- tetragonal Ca2HfPt7P3 (I-4m2), neutral vacancy on the Pt sublattice (site 1 of 4), relative to the pure elements, supercell of 26 atoms: DFT (PBEsol) energy of formation 2.20 eV
- tetragonal Zr2NiAl8 (P4/mmm), neutral vacancy on the Zr sublattice, relative to the pure elements, supercell of 33 atoms: r2SCAN+SOC energy of formation 1.99 eV
- In3GaS3Se3 (R3), neutral S vacancy, 40-atom cell, from the pure elements: hybrid DFT (HSE06) (remark: doubtful: it includes the strain energy of another functional's geometry) energy of formation 1.94 eV
- monoclinic SrPd2Zn (C2/m), neutral Zn self-interstitial, relative to the pure elements, supercell of 36 atoms: hybrid DFT (HSE06) (remark: doubtful: it includes the strain energy of another functional's geometry) energy of formation 2.41 eV
- galena (PbS) (Fm-3m), neutral Pb self-interstitial, Pb-rich environment, 32 atoms per supercell: MACE-MPA-0 (machine-learned potential) energy of formation 2.27 eV
- orthorhombic Ca2Pb (Pnma), neutral interstitial Cu atom, Pb-rich environment, 24 atoms per supercell: hybrid DFT (HSE06) (remark: doubtful: it includes the strain energy of another functional's geometry) energy of formation 1.38 eV
- tetragonal CaAuCuGe2 (I-4m2), neutral vacancy on the Cu sublattice, relative to the pure elements, supercell of 25 atoms: AM05 (remark: doubtful: it includes the strain energy of another functional's geometry) energy of formation 0.72 eV
- Mg2CdZn2Se5 (I-4m2), neutral Se vacancy (next to 2 Cd and 2 Zn), 30-atom cell, from the pure elements: DFT (r2SCAN) energy of formation 3.09 eV
- tetragonal ScCu5Sn2 (P4/mmm), neutral vacancy on the Sn sublattice (12-fold site), relative to the pure elements, supercell of 32 atoms: PET-OMAD-S (machine-learned potential) energy of formation 2.46 eV
- monoclinic Ca3Pt2Ge3 (P21/m), neutral vacancy on the Ca sublattice (9-fold site), relative to the pure elements, supercell of 32 atoms: DFT (r2SCAN) energy of formation 2.94 eV
- trigonal CsRbHgF6 (P3m1), neutral interstitial O atom, relative to the pure elements, supercell of 27 atoms: hybrid DFT (HSE06) (remark: doubtful: it includes the strain energy of another functional's geometry) energy of formation 0.46 eV
- orthorhombic RbBeF3 (P212121), neutral vacancy on the F sublattice (site 1 of 3), relative to the pure elements, supercell of 40 atoms: SevenNet-l3i5 (machine-learned potential) energy of formation 4.76 eV
- monoclinic MgAg2MnO4 (P2/m), neutral vacancy on the Ag sublattice (site 1 of 2), relative to the pure elements, supercell of 32 atoms: WC (remark: doubtful: it includes the strain energy of another functional's geometry) energy of formation 1.74 eV
- tetragonal Ca5Ge3 (I4/mcm), neutral vacancy on the Ca sublattice (4-fold site), Ge-rich environment, 32 atoms per supercell: DFT (PBEsol) energy of formation 1.10 eV
- Zn4SSe3 (Cm), neutral S-on-Se antisite (site 2 of 3), 32-atom cell, from the pure elements: hybrid DFT (HSE06) energy of formation -0.18 eV
- cubic Ti4P3 (I-43d), neutral P self-interstitial, P-rich environment, 28 atoms per supercell: rVV10 energy of formation 4.05 eV